Calculated properties

single molybdenum adatom on the (321) surface of body-centered cubic molybdenum, ideal cut; RPBE + transition-state theory with r2SCAN vibrations (remark: the same calculation in r2SCAN missed its lab check); log10 of the defect diffusion coefficient along [-111] in cm²/s at 300 °C: -7.9; log10 of the surface-layer thickness–diffusivity product for mass transport (δD, cm^3 s^-1), 100 °C, along [-111]: -25.8; log10 of the surface-layer thickness–diffusivity product for mass transport (δD, cm^3 s^-1), 300 °C, along [-111]: -20.1; log10 of the surface-layer thickness–diffusivity product for mass transport (δD, cm^3 s^-1), 400 °C, along [-111]: -18.6
C in No. 227, gallium replacing carbon at the intrinsic stacking fault on the (111) plane, charge -1; r2SCAN (VASP) (remark: not checked against measurements); ΔE_seg (site adjacent to the fault plane, nearest position, negative = segregation favored): -0.610 eV
SiI2(CH3)2 adsorbed on the Cu (111) facet; RPBE//rev-vdW-DF2 (remark: the same calculation in rev-vdW-DF2 missed its lab check); adsorption energy, with more negative values meaning stronger binding: 0.43 eV; E_form using CH4, SiH4, HI and H2 gases as references: -0.32 eV
diffusion of the Rh self-interstitial along the Σ3 (111)[1-10] symmetric tilt grain boundary in CsCl-type RhAl; DFT (r2SCAN) (remark: not checked against measurements; the defect's lowest form includes an antisite, and might come apart); defect segregation energy, E_seg, from the RhAl bulk to the boundary (negative for attraction): -5.59 eV
gaseous TaCl3Br2, name: dibromotrichlorotantalum; binary-encounter-Bethe (BEB) theory on Hartree-Fock orbitals with an ωB97M-V threshold (remark: not checked against measurements; Hartree-Fock's electronic state may differ from DFT's); total electron-impact ionization cross section Q_ion(12 eV): 0.201 Å²; total electron-impact ionization cross section Q_ion(15 eV): 2.20 Å²; total electron-impact ionization cross section Q_ion(20 eV): 7.38 Å²; total electron-impact ionization cross section Q_ion(30 eV): 13.9 Å²; total electron-impact ionization cross section Q_ion(50 eV): 18.9 Å²; total electron-impact ionization cross section Q_ion(70 eV): 19.7 Å²
In-Ga-Zn oxide (amorphous, 2:1:2 metal atomic ratio), O atom (bonded to 1 In, 1 Ga and 2 Zn; 2.86 Å from the defect) at an O vacancy holding one H (charge -1; as H on metal; the missing O was bonded to 1 In, 1 Ga and 1 Zn; nearest metals Ga at 1.8 Å, Zn at 2.0 Å, In at 2.5 Å, Zn at 3.0 Å and Zn at 3.3 Å); DFT (r2SCAN) (remark: not checked against measurements; a learned potential made the glass; it may ionize in a larger cell; metals trap two of the electrons, and in HSE06 such forms are almost never as stable as charge +1; includes a lasting rearrangement of the glass; without the cell's charged background, about 0.2 eV higher per unit of positive charge; with the core hole its sign may differ); O 1s binding energy shift in the initial-state approximation, relative to the O mean in the pristine film: 0.36 eV; initial-state contribution to the O 1s binding energy shift, referenced to the same atom with no defect present: 0.21 eV
B-Nb2O5 in C2/c, Ga on Nb's site; hybrid DFT (HSE06) (remark: a charge may not be stable; the host's gap is unsure); ε(0/-1) − Ev: 1.12 eV; Ec − ε(0/-1): 3.05 eV; ε(-1/-2) − Ev: 1.32 eV; Ec − ε(-1/-2): 2.85 eV
4H-SiC in No. 186, O(C) defect, 4H polytype, hexagonal (h) C site, neutral, O relaxed off the site, 1e20 defects/cm³, averaged over directions; HSE06 (partly with r2SCAN force constants) + T-matrix and Boltzmann transport (remark: the same calculation in r2SCAN missed its lab check; from a small supercell, whose images affect the defect strongly); lattice thermal conductivity κL at 300 K for a boundary mean free path of 20 nm: 25.1 W/(m K); lattice thermal conductivity κL at 300 K for a boundary mean free path of 100 nm: 51.1 W/(m K); lattice thermal conductivity κL at 300 K for a boundary mean free path of 1000 nm: 81.5 W/(m K)
a C dangling bond (backed by three Si) near the interface of SiO2 on 4H-SiC(1-100), 0.2 Å into the 4H-SiC from interface 1, total charge 0, reaction: C• + H2 → C-H + H; hybrid DFT (HSE06) (remark: one path at one site in one model; this method missed its lab check); energy barrier from the initial state to the transition state: 0.50 eV; backward barrier: 0.50 eV; energy difference between final and initial states, E_f − Ei: 0.00 eV
CH3C(C)CH + O → CH3C(C)C + OH reaction with all species adsorbed on Ru(0001); RPBE//rev-vdW-DF2 (remark: not checked against measurements); ΔE of reaction with adsorbates at infinite separation: 0.81 eV
monoclinic HfO2, Rh(Hf) defect, net spin 3 μB at charge +2 and 2 μB at charge +1; HISS (remark: the same atoms are lower as another defect; the spin is unsure); ΔQ (+2/+1): 3.24 amu^½ Å; largest atomic displacement between the +2 and +1 charge states: 0.14 Å
ML CuInP2S6 (CuInP2S6 prototype), at -4% biaxial strain, uniform polarization reversal at fixed lattice, starting with the dipole pointing up, s is the path length over all atoms; r2SCAN+rVV10 (remark: not checked against measurements); height of the mobile cation above the layer's middle at s = 0.24 Å: 1.10 Å; height of the mobile cation above the layer's middle at s = 0.47 Å: 0.88 Å; height of the mobile cation above the layer's middle at s = 0.71 Å: 0.66 Å; height of the mobile cation above the layer's middle at s = 0.94 Å: 0.44 Å; height of the mobile cation above the layer's middle at s = 1.17 Å: 0.23 Å; height of the mobile cation above the layer's middle at s = 1.42 Å: 0.00 Å
L12 Al3Li(111) with 8.1 O atoms per nm², deposited at random and annealed, mean of 2 samples, 111 Å² surface cell; LAK + Boltzmann transport (remark: the same calculation in r2SCAN missed its lab check on pure metals); degree of diffuse electron scattering, 1 - p (0 when purely specular): 0.876; Δρ·d per surface, thick-film limit: 12.92 μΩ cm nm
Si(100)-(2×1) passivated with one F per dimer atom (two per dimer), etch step (*Si)SiF3 → *SiF + SiF2(g) (SiF2 leaving; once the site has reacted with 2 F2), 1.18 nm² cell; HSE06-D3(BJ)//r2SCAN+rVV10 (remark: r2SCAN+rVV10 missed its lab check on barriers); energy barrier: 2.21 eV; reverse barrier from the adsorbed products: 0.17 eV; overall barrier including desorption (largest rise from any state to a later one): 2.40 eV
a-SiO2 (4.1 OH/nm²), reaction Mo(CO)6 → Mo(CO)5* + CO at a full inhibitor layer of butyltrihydroxysilane (bound by Si(nBu)(OH)3 + H* → SiC4H11O2* + H2O; 2.8 per nm²), less one molecule per cell,, 1.45 nm² cell, gas at 10 Pa; transition-state theory on rev-vdW-DF2//r2SCAN+rVV10 (remark: not checked against measurements; an unconfirmed saddle; one patch of a glass that a learned potential made; the separated products may be too high; the slab has a lower form; with estimated vibrations); log10(r_net / s⁻¹) per site at 150 °C, competing reactions neglected: -9.9; log10(r_net / s⁻¹) per site at 250 °C, competing reactions neglected: -8.1; log10(r_net / s⁻¹) per site at 350 °C, competing reactions neglected: -6.9
amorphous indium-gallium oxide (1:1 In:Ga), O atom (bonded to 2 In and 2 Ga at 1.98 to 2.10 Å), defect-free, quenched sample 2; DFT (r2SCAN) (remark: such values missed their lab check; a learned potential made the glass); ¹⁷O C_Q: -1.79 MHz; EFG asymmetry parameter η: 0.74